Calculated properties

Within PBEsol ΔSCF on r2SCAN+rVV10 geometries, a surface Si atom (bonded to 3 Co and 3 Si, and to O of the adsorbate; level with the adsorbate-free surface's top heavy atom) beside intact adsorbed Si(OEt)4 on clean Si-Co-Si trilayer-terminated CoSi2(111) (adsorbate coverage of 0.91 per nm²) (remark: its lab check passed, but had no case like this) is found to have a Si 2p3/2 core-level binding energy (CLBE, Fermi-level reference, aligned to one measured peak) of 99.91 eV and a silicon 2p3/2 core-electron binding energy shift (ΔCEBE) from the same level in the substrate of 0.33 eV.
A surface Si atom (bonded to 3 O, and to C of the adsorbate; 1.4 Å below the adsorbate-free surface's top heavy atom) beside reacted HfCp2Me2 (split into C11H13Hf (on O) and CH3 (on Si)) on amorphous SiO2 after drying, with 1.4 free OH/nm² and exposed, strained Si centers (adsorbate coverage of 0.69 per nm²) was studied in PBEsol ΔSCF on r2SCAN+rVV10 geometries (remark: its lab check passed, but had no case like this; one small patch, and a learned potential made the glass; the surface is metastable, as it has a lower form; other products may be lower), where its Si 2p3/2 core-level binding energy (CLBE, from the surface's pre-adsorption vacuum level, aligned to one measured peak) equals 108.25 eV and its silicon 2p3/2 core-electron binding energy shift (ΔCEBE) from the same level in the substrate equals -0.32 eV.
Within PBEsol ΔSCF on r2SCAN+rVV10 geometries, a surface Si atom (bonded to 3 Si, and to O of the adsorbate; 4.2 Å below the adsorbate-free surface's top heavy atom; one of 4 alike) beside reacted RuO4 (split into O2Ru (on Si) and 2 × O (on Si)) on Si(100)-(2×1), with one OH and one H on each dimer, and every OH on the same side of the row (coverage 0.85 per nm²) (remark: its lab check passed, but had no case like this; other products may be lower) is found to have a Si 2p3/2 core-level binding energy (CLBE, from the surface's pre-adsorption vacuum level, aligned to one measured peak) of 104.29 eV and a silicon 2p3/2 core-electron binding energy shift (ΔCEBE) from the same level in the substrate of 0.58 eV.
A Si atom (in SiH2; bonded to 2 H, and to 2 Si of the surface) of reacted SiH2I2 (split into SiH2 (on Ni and Si), I (on Ni) and I (on Si)) on pristine (010) facet of Pnma NiSi (smallest lattice constant b) (adsorbate coverage of 0.89 per nm²) was studied in RPBE ΔSCF on r2SCAN+rVV10 geometries (remark: its lab check passed, but had no case like this; the thin slab distorts; the surface is metastable, as it has a lower form; other products may be lower), where its Si 2p3/2 core-level binding energy (CLBE, Fermi-level reference, aligned to one measured peak) equals 99.63 eV and its silicon 2p3/2 core-electron binding energy shift (ΔCEBE) from the same level in the substrate equals -0.04 eV.